Calculations on NaSnP (space group P6$_{3}$mc) with hybrid DFT (HSE06) yield a calculated least direct gap of 1.79 eV.

With r2SCANh, we obtain for LuAu$_{2}$ScS$_{4}$ (space group Pmc2$_{1}$) a calculated least direct gap of 2.61 eV, a calculated band gap with spin-orbit coupling of 2.51 eV, a density of 7.09 g/cm³ and an energy above competing phases of 54 meV/atom.

Calculations on Ti$_{3}$Sb$_{4}$O$_{12}$ (space group I-43d) with DFT (r2SCAN) yield a calculated least direct gap of 3.82 eV.

With hybrid DFT (HSE06), we obtain for (SF3)(BF4) (space group P21/m) a calculated least direct gap of 7.68 eV.

Calculations on GaHf$_{2}$TaO$_{8}$ (space group I-42m) with DFT-PBEsol yield a calculated least direct gap of 3.66 eV.

With hybrid DFT (HSE06), we obtain for LiVRuGe (space group F-43m) a calculated least direct gap of 1.44 eV.

Calculations on Zn$_{2}$SnAs$_{2}$Se (space group I-4m2) with hybrid DFT (HSE06) yield a calculated least direct gap of 0.96 eV.

With hybrid DFT (HSE06), we obtain for IrPTe (space group Pca2$_{1}$) a calculated least direct gap of 2.13 eV, a density of 10.59 g/cm³ and an energy above competing phases of -23 meV/atom.